DFT results

RhPt5Pd4(110) (No. 123), 5.8 Å thick; DFT-r2SCAN; work function: 5.37 eV
VRhAs, (100) film, thickness ≈ 12 Å, P substituted for the outermost As; DFT-r2SCAN (remark: doubtful); work function: 3.77 eV
CoAgCu(110) (No. 12), 10.1 Å thick; DFT-HSE06; work function: 3.84 eV
Ti3FeIr2(101) (No. 123), 14.0 Å thick; BLYP; work function: 2.81 eV
NbCoAl (Pnma), (010) surface, 3.9 Å film; MS0; work function: 4.57 eV
Ca3Mg4(10-10) (No. 176), 8.1 Å thick; DFT-PBEsol; work function: 2.88 eV
Nb4VGe3(100) (No. 140), 10.0 Å thick; DFT-HSE06; work function: 4.24 eV
La4Ga2Al(10-11) (No. 166), 13.3 Å thick; r²SCAN+D3(BJ); work function: 2.65 eV
Sc2RuAl3(10-10) (No. 194), 9.1 Å thick; DFT-HSE06; work function: 3.59 eV
Sc4Au2AgGa(11-20) (No. 166), 9.5 Å thick; DFT-PBEsol; work function: 3.73 eV
MgSc2B6, (10-10) film, approximately 14 Å in thickness, {11-20}-oriented with respect to the parent hexagonal axes; DFT (LDA); work function: 4.00 eV
Pd2ZnIn2, (100) film, ≈10-Å-thick layer with the outermost In substituted by Mg, indices in the ordered crystal's lattice basis; DFT-r2SCAN; work function: 3.87 eV
Mg2Y3(101) (No. 123), 10.9 Å thick; DFT-HSE06; work function: 3.25 eV
Ni3Ge4 (C2/m), (001) surface, 14.0 Å film; DFT (LDA); work function: 4.45 eV
Mg2Rh(110) (No. 63), 12.4 Å thick; DFT (LDA); work function: 3.84 eV
Sr2Ag2Ge(010) (No. 15), 6.0 Å thick; DFT-PBEsol; work function: 2.86 eV
Pt4Pd3Sb(100) (No. 139), 9.9 Å thick; DFT-HSE06; work function: 5.11 eV
Ag2In3Sn2(110) (No. 12), 8.4 Å thick; HSEsol+SOC; work function: 4.12 eV
Pt3Sn4 (C2/m), (001) surface, 10.8 Å film; mBEEF; work function: 4.71 eV
Zr3TaSe8, sheet; optPBE-vdW; work function: 5.19 eV
PtNi3(10-10) (No. 166), 4.5 Å thick; DFT-r2SCAN; work function: 4.82 eV
Ta4WMo5(110) (No. 123), 9.0 Å thick; DFT-r2SCAN; work function: 4.59 eV
Hf2NiGeSi(010) (No. 12), 5.8 Å thick; DFT-PBEsol; work function: 4.36 eV
V2MoPd (P4/mmm), (110) surface, 4.3 Å film; HSE12s+SOC; work function: 4.30 eV